Within a tunnelling model on HSE06 with spin–orbit coupling, Sn for Si in the film (site 10, with 4 Ti and 3 Si as neighbours) at a contact of amorphous Ti0.50Si0.50 on Si, wide sample 10 is found to have a log10 of the contact resistivity in Ω cm² of -9.00.